{"formula": "initial complex of NbHF4 with AlH3 on the gas-phase ligand-exchange pathway to NbH2F3 + AlH2F", "case": "calculated as a singlet", "xc": "ωB97X-D3(BJ)", "r_Al–F (bond formed during the reaction) [Å]": 3.14, "Al-F Mayer bond order (bond formed by the reaction)": 0.00}
{"formula": "reaction of Al(CH3O)F2 with CH3OH to form Al(CH3O)2F and HF in the gas phase", "xc": "ωB97X-D3(BJ)", "R_Al–F (reacting bond in reactant 1) [Å]": 1.64, "Mayer bond order (MBO) of the reactive Al–F bond in the first reactant": 1.13, "Al Hirshfeld charge (first reactant) [e]": 0.80, "separation between the H and O atoms of the second reactant's reacting bond [Å]": 0.96, "Mayer bond order of the reacting H-O bond in the second reactant": 0.98}
{"formula": "the reactant complex of the gas-phase ligand exchange TiH2F2 + AlH3 → TiH3F + AlH2F", "case": "singlet", "xc": "ωB97X-D3(BJ)", "r_Al–F (bond formed during the reaction) [Å]": 3.82, "Al-F Mayer bond order (bond formed by the reaction)": 0.00}
{"formula": "intermediate complex in the ligand exchange AlF3 + In(CH3)3 → Al(CH3)F2 + In(CH3)2F in the gas phase", "case": "on the singlet surface, new bonds made with the old ones still present", "xc": "ωB97X-D3(BJ)", "distance between the Al and F atoms whose bond is broken in the reaction [Å]": 1.75, "Mayer bond order of the reaction's scissile Al–F bond": 0.75, "distance between the In and C atoms whose bond is broken in the reaction [Å]": 2.47, "Mayer bond order of the reaction's scissile In–C bond": 0.38, "r_Al–C (bond formed during the reaction) [Å]": 2.04, "Al-C Mayer bond order (bond formed by the reaction)": 0.78}